Computed values

Compound, System, Theory, Remark, Energy above the average of the two neighbouring charge states (positive values indicate a form that is never stable) [eV]
amorphous indium zinc oxide with an atomic In:Zn ratio of 5:1, "O vacancy (charge +1; the missing O was bonded to 3 In; nearest metals In at 1.8 Å, In at 2.0 Å, In at 2.2 Å, In at 3.6 Å and In at 3.6 Å)", DFT-HSE06, not checked against measurements; a learned potential made the glass, 0.85